Calculations on a neutral vacancy on the Mn sublattice (VMn) in MnAu5Cu in P4/mmm (28 atoms per supercell) with PBEsol+DMFT yield a maximum long-time d-shell magnetic moment in the paramagnetic phase of 4.069 Bohr magnetons and a largest instantaneous d-shell magnetic moment of 4.136 Bohr magnetons. With LDA, we obtain for the (100) surface of Ca2MgSe3 in Immm (6.1 Å film) (remark: doubtful: it includes the strain energy of another functional's geometry) a specific surface energy of 1.1 J/m^2. With PBEsol, we obtain for Ir2ZnAl in P4/mmm a theoretical bandgap energy of 0.0 eV. With r2SCAN, we obtain for Ba substituting for La (next to 1 Bi, 3 Sb and 2 Te) in La6BiSb3Te2 in P-1 (1 in 18) a lattice parameter a of 4.656 Å, a unit cell dimension b of 9.316 Å, a unit-cell edge length c of 10.42 Å, an average distance from the dopant site to its 6 nearest neighbors of 3.400 Å and a relative variation of the volume per atom of 1.338 %. Calculations on a neutral vacancy on the Ga sublattice (VGa) (site 6 of 6) in Ga6P2AsSb3 in P1 (24-site supercell, all Δμ = 0 relative to the elemental phases) with WC (remark: doubtful: it includes the strain energy of another functional's geometry) yield a formation energy of 2.0 eV. With r2SCAN+SOC, we obtain for Ca3LaAu4 in Im-3m a density of states within about 0.4 eV of the Fermi energy of 0.598 states/eV per atom. With PBEsol, we obtain for B substituting for Ge in Ag2ZnGeSe4 in I-4 (1 in 5) an energy of substitution of 1.0 eV. Calculations on a neutral vacancy on the Sn sublattice (VSn) in Y2SnC in R-3m (28-site supercell, all Δμ = 0 relative to the elemental phases) with LDA (remark: doubtful: it includes the strain energy of another functional's geometry) yield a formation energy of 1.9 eV. Calculations on the (101) surface plane of Mg2La3Ag in P4/mmm (11.0-Å-thick slab) with HSE06 yield a theoretical bandgap energy of 0.0 eV. Calculations on a Co substitutional on Cr (Co_Cr) (next to 2 Cr and 6 V) in V3Cr3Mn2 in Pmmm (1 out of 12) with PBEsol yield a density of states within about 0.4 eV of the Fermi energy of 0.702 states/eV per atom, a near-EF spin polarization of 2.93 %, a cell spin magnetic moment of 0.305 Bohr magnetons and a largest local spin magnetic moment μ_spin of 0.342 Bohr magnetons. Calculations on Ti4CuAl3 in R3m with PET-OMAD-S (machine-learned potential) yield a softest optical mode frequency at q = 0 (negative if unstable) of 39.87 cm-1. Calculations on the (110) surface plane of Ti3GeC in Cmcm (12.1-Å-thick slab) with HSE06 yield a density of states within about 0.2 eV of the Fermi energy of 0.492 states/eV per atom. Calculations on a substitutional Be impurity (BeS) (site 1 of 2) in sulphur in P32 (1 out of 27) with r2SCAN+D3(BJ) yield a lattice parameter a of 7.589 Å, a unit-cell edge length c of 4.380 Å, an average distance from the dopant site to its 2 nearest neighbors of 1.908 Å and a relative variation of the volume per atom of 0.763 %. With PBEsol+SOC, we obtain for the (11-20) surface plane of LiCeCu2P2 in P-3m1 (4.0-Å-thick slab) a specific surface energy of 1.2 J/m^2. With PBEsol, we obtain for BaCaTi2O6 in P4mm a theoretical bandgap energy of 1.8 eV. With r2SCAN, we obtain for Ni8CuAg5 in Amm2 a crystal density of 9.757 g/cc, a mean distance to the closest neighbouring atom of 2.496 Å, a lattice parameter a of 3.791 Å, a unit cell dimension b of 3.791 Å, a unit-cell edge length c of 25.40 Å and a mean separation ⟨d⟩ between copper and its 12 closest neighbors of 2.722 Å.